First-principles data

With HSE06@PBE, we obtain for Bi1 C2 Nb1 (P63mc) (at 1 GPa) a computed E_gap of 0.75 eV.